Simulation summary

DFT (r2SCAN) gives Ag2 Pt7 Y3 [R3̄m, no. 166] a nearest-neighbour spacing d(Pt–Pt) of 2.65 Å, a Pt–Ag nearest-neighbor distance of 2.76 Å, an Y–Pt nearest-neighbor distance of 3.05 Å and an Y–Ag nearest-neighbor distance of 3.13 Å.
DFT (r2SCAN) predicts that O8 P2 Pt1 Rb1 [P3̄, no. 147] has a P–O nearest-neighbor distance of 1.49 Å, a Pt–O nearest-neighbor distance of 1.97 Å and a Rb–O nearest-neighbor distance of 2.99 Å.
DFT (r2SCAN) gives TiMoNi14 [P4/mmm] a nearest-neighbour spacing d(Ni–Ni) of 2.47 Å, a Mo–Ni nearest-neighbor distance of 2.50 Å and a Ti–Ni nearest-neighbor distance of 2.50 Å.
r2SCAN+rVV10 predicts that Ge3 La8 Sb1 Te4 [R3̄m, no. 166] has a La–Ge nearest-neighbor distance of 3.09 Å, a La–Sb nearest-neighbor distance of 3.18 Å and a La–Te nearest-neighbor distance of 3.24 Å.
DFT (r2SCAN) predicts that Ca1 Ga2 Ge2 Sr2 [Immm, no. 71] has a nearest-neighbour spacing d(Ga–Ga) of 2.39 Å, a Ga–Ge nearest-neighbor distance of 2.52 Å, a Sr–Ge nearest-neighbor distance of 3.25 Å and a Ca–Ga nearest-neighbor distance of 3.36 Å.
DFT (r2SCAN) predicts that LiBaB9O15 [R3c] has a B–O nearest-neighbor distance of 1.35 Å, a Li–O nearest-neighbor distance of 1.91 Å and a Ba–O nearest-neighbor distance of 2.91 Å.
DFT (r2SCAN) predicts that Sc2AgZn [Cmcm] has a Sc–Ag nearest-neighbor distance of 2.87 Å and a Sc–Zn nearest-neighbor distance of 2.91 Å.
DFT (r2SCAN) predicts that C1 Hf1 Ti2 [Cmmm, no. 65] has a Ti–C nearest-neighbor distance of 2.09 Å and a Hf–C nearest-neighbor distance of 2.31 Å.
r2SCAN+rVV10 predicts that K2 S2 Zn1 [Ibam, no. 72] has a Zn–S nearest-neighbor distance of 2.37 Å and a K–S nearest-neighbor distance of 3.17 Å.
DFT (r2SCAN) gives Ti2GaC [R-3m] a Ti–C nearest-neighbor distance of 2.11 Å and a Ti–Ga nearest-neighbor distance of 2.82 Å.
DFT (r2SCAN) predicts that Ta8 Ti1 [I4/mmm, no. 139] has a nearest-neighbour spacing d(Ta–Ta) of 2.84 Å and a Ti–Ta nearest-neighbor distance of 2.86 Å.
DFT (r2SCAN) predicts that Sc1 Zr2 [Cmcm, no. 63] has a nearest-neighbour spacing d(Zr–Zr) of 3.17 Å and a Sc–Zr nearest-neighbor distance of 3.19 Å.
DFT (r2SCAN) gives O3 Zn4 Zr9 [P6₃/mmc, no. 194] a Zr–O nearest-neighbor distance of 2.23 Å and a nearest-neighbour spacing d(Zn–Zn) of 2.64 Å.
DFT (r2SCAN) gives Ag8 Ge1 [I4/mmm, no. 139] a nearest-neighbour spacing d(Ag–Ag) of 2.90 Å and an Ag–Ge nearest-neighbor distance of 2.90 Å.
r2SCAN+rVV10 gives C₃H₄N₂S [Pbca, no. 61] a H–N nearest-neighbor distance of 1.01 Å, a C–H nearest-neighbor distance of 1.08 Å, a C–N nearest-neighbor distance of 1.32 Å and a C–S nearest-neighbor distance of 1.73 Å.
DFT (r2SCAN) gives Cu5 Ni1 Pd6 [Cmmm, no. 65] a Ni–Pd nearest-neighbor distance of 2.56 Å and a Pd–Cu nearest-neighbor distance of 2.57 Å.